formula  space group  system  functional  surface energy γ̄ (mean of top and bottom surfaces) [J/m²]  mean direction-averaged surface stress (tensile positive) [N/m]
Sr-Au-In-Al compound SrAu2InAl  P4/nmm  (0 0 1) surface plane, half a plane of Au termination above Sr and, on the other side, half a plane of Au termination above 2 In  r²SCAN  0.99  -0.2
Bi4MnS7 (bismuth manganese sulfide)  C2/m  (0 0 1) surface plane, S termination above Bi  r²SCAN  0.19  -0.1
Ba-Au-In compound Ba3Au2In4  C2/m  (2 0 -1) surface plane, Au termination above Ba and, on the other side, Ba termination above In  r²SCAN  0.67  0.1
Ti6SiAs2  P-62m  (0001) surface, ending in Ti3As2 over Ti3Si and, on the other side, ending in Ti3Si over Ti3As2  r²SCAN  2.13  1.5
Rh-Sn compound RhSn4  P3121  (0001) surface plane, Sn termination above Rh and, on the other side, 2 Sn termination above Sn  r²SCAN  0.87  0.7
Hf2MnCo  P4/mmm  (001) surface, ending in Mn over Hf and, on the other side, ending in Hf over Co  r²SCAN  1.82  2.5
Y2MgSi2  P4/mbm  (110) surface, ending in 2 Mg over Y and, on the other side, ending in Y over Si  r²SCAN  1.52  0.9
Bi3PdO7 (bismuth palladium oxide)  C2221  (1 1 0) surface plane, 2 O termination above O and, on the other side, 2 O termination above 2 O and 2 Bi  r²SCAN  0.57  1.0